First-principles data

When a surface W atom (bonded to 10 W, and to C of the adsorbate; level with the adsorbate-free surface's top heavy atom; one of 3 alike) beside intact adsorbed CO on clean (110) surface of tungsten (areal coverage of 0.88 per square nanometer) is calculated with r2SCAN on r2SCAN+rVV10 geometries, the ground-state Bader charge of W is 0.10 e, the QTAIM charge of W in the presence of the core hole, including the hole's charge is -0.47 e and the spread of the W 4f7/2 initial-state shifts across like atoms (highest minus lowest) is 0.18 eV. We ran r²SCAN on N on Se's site next to N on Se's site in 2H-WSe2 (P63/mmc) (2H polytype, at the measured lattice, charge 0) and found that its net atomic charge from Bader analysis for one W atom 1.2 Å from the center of the defect is 1.55 e, its mean Bader charge on 2 W atoms at 2.6 Å from the defect centre is 1.31 e, its mean Bader charge on 2 Se atoms at 2.8 Å from the defect centre is -0.55 e, its mean Bader charge on 2 Se atoms at 3.2 Å from the defect centre is -0.52 e, its mean Bader charge on 2 W atoms at 3.4 Å from the defect centre is 1.33 e and its mean Bader charge on 4 Se atoms at 4.3 Å from the defect centre is -0.56 e. We ran r²SCAN on a W atom (bonded to 1 O at 2.18 Å and 8 W at 2.66 to 3.21 Å; in the electrode's outer plane) in a stack of amorphous HfO2 sandwiched between two W(110) electrodes (remark: one small model of the interface; the stack has a lower, rebuilt form) and found that its ground-state Bader charge of W is 0.23 e. We ran r2SCAN+rVV10 on one W atom on free-standing monolayer 1H-WSe2 with one Se vacancy in the upper face (where it lands from above) and found that its net atomic charge of W from Bader analysis is 0.33 e, its Hirshfeld spin moment of W is 1.52 Bohr magnetons, its net magnetic moment (spin) is 2 Bohr magnetons and its shortest W-W distance is 2.51 Å. We ran r²SCAN on a W dopant on a Mo site in Mo2C (Pbcn, no. 60) and found that its q_Bader(W) is 0.85 e, its μ(W) is 0.0 Bohr magnetons, its relaxation volume ΔV_rel is 0.0 Å³ and its shortest W-C interatomic distance is 2.09 Å. When a W atom (bonded to 10 W at 2.59 to 3.21 Å; in the electrode's outer plane) in a stack of amorphous SiO2 between W(110) electrodes with 1.8 more O per nm² is calculated with r²SCAN (remark: one small model of the interface; the stack has a lower, rebuilt form), the ground-state Bader charge of W is 0.03 e. We ran r2SCAN+rVV10 on free-standing monolayer 1H-MoS2 with one Nb_Mo substitutional defect and one adsorbed W atom (in its adsorbed configuration) and found that its net atomic charge of W from Bader analysis is 0.90 e, its Hirshfeld spin moment of W is 3.30 Bohr magnetons, its net magnetic moment (spin) is 5 Bohr magnetons, its nearest-neighbour W–S distance is 2.29 Å and its nearest-neighbour W–Nb distance is 2.92 Å. When vacancy-assisted W migration in TiN (Fm-3m, no. 225) (occupying the Ti lattice site, associated with a missing Ti atom) is calculated with r²SCAN, the Bader charge of W in the lowest-energy configuration is 1.90 e, the local magnetic moment on W in the most stable configuration is 0.0 Bohr magnetons, the relaxation volume in the lowest-energy state is -2.3 Å³ and the closest W-N contact in the lowest-energy structure is 2.08 Å. When one W atom on free-standing monolayer h-BN with a 21.8° tilt boundary of pentagons and heptagons, with B-B bonds (where it lands from above) is calculated with r2SCAN+rVV10, the net atomic charge of W from Bader analysis is 0.25 e, the Hirshfeld spin moment of W is 5.12 Bohr magnetons, the net magnetic moment (spin) is 6 Bohr magnetons and the nearest-neighbour W–B distance is 2.46 Å.